Calculated properties

With r2SCAN+rVV10, we obtain for the reaction SiH2CH3* + H* → SiH2* + CH4(g) (elimination from an adsorbed fragment; the group's CH3 leaves with the other site's H) at two bonded surface atoms (Si-SiH2CH3 and Si-H) on Si(110) with all other surface sites terminated by H (1.25 nm² cell) (remark: not checked against measurements) a reaction energy (to the separated products, at the best site found) of 1.43 eV.
Calculations on a free-standing (001) film of 6 cation layers cut from β (C2/m) Ga2O3 (indexed on a 12.2 × 3.0 × 5.8 Å cell, 2×1 cell, with 2 NH3 taken up on each face per 37 Å² cell) with LDA on r2SCAN+rVV10 geometries (remark: not checked against measurements) yield a surface energy σ (mean of both faces, relative to the crystal and free NH3 at 0 K) of -0.15 J/m2, an energy relative to the bulk β (C2/m) phase and free NH3 at 0 K of -29.7 meV per cation and an average adsorption energy E_ads per NH3 molecule, referenced to the clean slab (negative if favourable) of -2.152 eV.
Calculations on RuO4 adsorbed on a full inhibitor layer of butylamine (bound by BuNH2 → C4H11N*; 1.7 per nm²), less one molecule per cell, on amorphous Si3N4 with 4.3 NH2 and 4.3 NH per nm² (1.16 nm² cell) with transition-state theory on optB88-vdW//r2SCAN+rVV10 (remark: not checked against measurements; a better pose may have been missed; one patch of a glass that a learned potential made; the adsorbed precursor is ionized, so this holds only at about one per cell; the slab has a lower form; with estimated vibrations) yield an activation energy for molecular desorption from the Arrhenius equation at 250 °C of 0.91 eV, a 150 °C rate constant for desorption as the intact molecule, as log10(k/s⁻¹) of 4.5, a 250 °C rate constant for desorption as the intact molecule, as log10(k/s⁻¹) of 6.6 and a 350 °C rate constant for desorption as the intact molecule, as log10(k/s⁻¹) of 8.0.
With LC-ωPBE-D3(BJ)/SMD//B3LYP-D4, we obtain for HF + Y(OH)2(OYCl2(H2O))(H2O) → YFCl2(H2O) + Y(OH)3(H2O) in aqueous solution (undissociated molecules at 1 mol/L in pure water, no explicit solvent) (remark: checked against only a few measurements; the continuum hydrates HF too weakly) a free energy of reaction ΔG_r (T = 25 °C) of -24.2 kJ mol⁻¹.
With r2SCAN on HSE06 geometries, we obtain for Nb on Hf's site in monoclinic HfO2 [P21/c] (charge -1, spin 1, about C1 symmetry, nucleus: O with 3 Hf at 2.12 to 2.23 Å and 1 Nb at 2.22 Å, 2.22 Å from the atom with the most spin) an electric quadrupole interaction constant eQV_zz/h of O-17 of -0.94 MHz and a spin-up minus spin-down electron count in the atom's Voronoi cell of 0.059 electrons.
With HSE, we obtain for a Mn atom occupying a Ga lattice site in gallium nitride GaN (charge +2, spin 1, about C3v symmetry, nucleus: Ga with 4 N at 1.94 to 1.96 Å, 5.53 Å from the atom with the most spin, mean of 6 alike) (remark: the isotropic part lacks core polarization) an isotropic hyperfine parameter a(⁶⁹Ga) of 0.89 MHz and a ⁶⁹Ga anisotropic hyperfine parameter b (A∥ = a + 2b) of 0.14 MHz.
Calculations on the deprotonation of [VO(OH)3] to [VO2(OH)2]⁻ and H⁺ in aqueous solution with PBE0-D3(BJ)/SMD//B3LYP-D4 with no outer waters and a literature proton hydration energy (remark: the same calculation in ωB97M-V/SMD missed its lab check; the method's mean absolute error on like measurements is 4.1 log units) yield an acid ionization constant (pK_a) at 25 °C of 4.0.
With r2SCAN-D4//ωB97X-D3(BJ), we obtain for the gas-phase ion-pair formation e⁻ + GeHF2Cl → GeHF2⁺ + Cl⁻ + e⁻ (remark: not checked against measurements) a 0 K thermochemical limit for the reaction of 9.58 eV.